Calculated properties

When a neutral Ag monovacancy (VAg) (site 2 of 3) in Ag₅Al (#65) (36-atom cell, Ag-rich) is calculated with AM05 (remark: doubtful: it includes the strain energy of another functional's geometry), the energy of formation is 1.20 eV.
When neutral antisite Sb on the Pt sublattice (SbPt) in MgPt₄PdSb (#123) (28-atom cell, from the pure elements) is calculated with GGA-PBEsol, the energy of formation is 0.73 eV.
When a neutral Ni vacancy (site 2 of 3) in Fe4PdNi5 (Pmmm) (40-atom cell, from the pure elements) is calculated with GGA-PBEsol, the energy of formation is 2.23 eV.
When a neutral Cu interstitial (Cuᵢ) in Li₂CaThTe₄ (#10) (32-atom cell, from the pure elements) is calculated with PET-MAD-S 1.6+D3(BJ) (machine-learned potential), the energy of formation is 0.58 eV.
When a neutral Te monovacancy (VTe) in copper(I) telluride (Cu₂Te) (#12) (24-atom cell, Te-rich) is calculated with r2SCAN+D3(BJ)+SOC (remark: doubtful: it includes the strain energy of another functional's geometry), the energy of formation is 2.04 eV.
When a neutral Hf monovacancy (VHf) (site 3 of 3) in Hf₅Ti₂C₇ (#2) (42-atom cell, from the pure elements) is calculated with DFT-LDA (remark: doubtful: it includes the strain energy of another functional's geometry), the energy of formation is 9.82 eV.
We ran HSE on a neutral Ge-on-Te antisite (site 2 of 3) in Ge7S2Se2Te3 (Cm) (56-atom cell, from the pure elements) (remark: doubtful: it includes the strain energy of another functional's geometry) and found that its energy of formation is 1.42 eV.
When a neutral H interstitial (Hᵢ) in Ba₃Pd₄Au₄ (#121) (33-atom cell, from the pure elements) is calculated with PET-OMAD-S (machine-learned potential), the energy of formation is -0.20 eV.
When a neutral vanadium monovacancy (v_V) in VPd₂Zn (#123) (32-atom cell, from the pure elements) is calculated with r²SCAN, the energy of formation is 2.03 eV.
When a neutral O interstitial (Oᵢ) in In₅As₂Sb₃ (#12) (30-atom cell, from the pure elements) is calculated with GGA-PBEsol, the energy of formation is -1.73 eV.
We ran PET-OMat-S (machine-learned potential) on a neutral Al vacancy (next to 8 Al, 3 Ti and 1 W) in TiNbWAl9 (Cm) (36-atom cell, from the pure elements) and found that its energy of formation is 1.96 eV.
When a neutral Ge monovacancy (VGe) (10-fold site) in HfTi₃Ge₂Si₆ (#5) (36-atom cell, from the pure elements) is calculated with r2SCAN+SOC (remark: doubtful: it includes the strain energy of another functional's geometry), the energy of formation is 1.97 eV.
We ran rev-vdW-DF2 on a neutral C monovacancy (VC) (site 3 of 3) in TaNbCN (#156) (48-atom cell, from the pure elements) (remark: doubtful: it includes the strain energy of another functional's geometry) and found that its energy of formation is 1.34 eV.
We ran SOGGA11 on a neutral Si monovacancy (VSi) (site 4 of 9) in Sn₇Si₉ (#8) (48-atom cell, Si-rich) (remark: doubtful: it includes the strain energy of another functional's geometry) and found that its energy of formation is -0.95 eV.
When a neutral Li interstitial (Liᵢ) in Pb₄Sn₃S₅Se₂ (#8) (42-atom cell, from the pure elements) is calculated with r2SCAN+SOC (remark: doubtful: it includes the strain energy of another functional's geometry), the energy of formation is -0.63 eV.
When a neutral O monovacancy (VO) in manganese(II) fluorosulfate (MnS₂O₆F₂) (#147) (33-atom cell, from the pure elements) is calculated with HSE (remark: doubtful: it includes the strain energy of another functional's geometry), the energy of formation is 2.59 eV.
When a neutral Ge monovacancy (VGe) (8-fold site) in Zr₅Ge₄ (#193) (36-atom cell, Zr-rich) is calculated with GGA-PBEsol, the energy of formation is -0.75 eV.
When a neutral Ir monovacancy (VIr) in CaIr₂In₇ (#139) (30-atom cell, from the pure elements) is calculated with vdW-DF3-opt2 (remark: doubtful: it includes the strain energy of another functional's geometry), the energy of formation is 0.55 eV.
We ran HSE on a neutral Zn vacancy (next to 4 Ag, 2 La and 6 Zn) in LaAg5Zn7 (C2) (26-atom cell, from the pure elements) (remark: doubtful: it includes the strain energy of another functional's geometry) and found that its energy of formation is 0.42 eV.
We ran HSE on a neutral Li interstitial (Liᵢ) in PbVAsO₆ (#149) (27-atom cell, from the pure elements) (remark: doubtful: it includes the strain energy of another functional's geometry) and found that its energy of formation is -2.44 eV.
We ran rSCAN on a neutral Ru monovacancy (VRu) in HfRu₂FeC (#123) (30-atom cell, from the pure elements) (remark: doubtful: it includes the strain energy of another functional's geometry) and found that its energy of formation is 0.90 eV.
When neutral antisite S on the Pb sublattice (SPb) in PbCdSnS₃ (#156) (24-atom cell, from the pure elements) is calculated with SOGGA, the energy of formation is 1.62 eV.
We ran PET-OMat-S (machine-learned potential) on neutral antisite Ru on the Sc sublattice (RuSc) in Sc₃Ru₂In₃ (#157) (24-atom cell, from the pure elements) and found that its energy of formation is 1.85 eV.
When a neutral Be interstitial (Beᵢ) in SrBeSbH (#156) (72-atom cell, from the pure elements) is calculated with r²SCAN, the energy of formation is 3.75 eV.
We ran GGA-PBEsol on a neutral Pd monovacancy (VPd) (next to 2 Ca and 10 Pd) in CaPd₇ (#225) (32-atom cell, Pd-rich) (remark: doubtful) and found that its energy of formation is 1.16 eV.
We ran r²SCAN on a neutral Na monovacancy (VNa) in NaC₂O₂ (#14) (40-atom cell, from the pure elements) and found that its energy of formation is 3.88 eV.
When neutral antisite Zr on the Hf sublattice (ZrHf) in HfZr₃N₂ (#164) (36-atom cell, from the pure elements) is calculated with GGA-PBEsol, the energy of formation is 0.02 eV.
We ran GGA-PBEsol on a neutral N monovacancy (VN) (site 2 of 3) in Ga₂NP (#8) (24-atom cell, from the pure elements) and found that its energy of formation is 2.15 eV.
When neutral antisite Ti on the Ge sublattice (TiGe) in Ti₃Ge (#223) (32-atom cell, Ge-rich) is calculated with GGA-PBEsol, the energy of formation is 2.54 eV.
When a neutral Se interstitial (Seᵢ) in Y₄AsSe₃ (#65) (32-atom cell, from the pure elements) is calculated with WC (remark: doubtful: it includes the strain energy of another functional's geometry), the energy of formation is 1.34 eV.
We ran PET-OMat-S (machine-learned potential) on a neutral Na monovacancy (VNa) in Cs₂NaTlF₆ (#225) (40-atom cell, from the pure elements) and found that its energy of formation is 5.73 eV.
When a neutral B interstitial in Ti6NO2 (P-31m) (27-atom cell, from the pure elements) is calculated with SevenNet-0 (machine-learned potential), the energy of formation is -0.17 eV.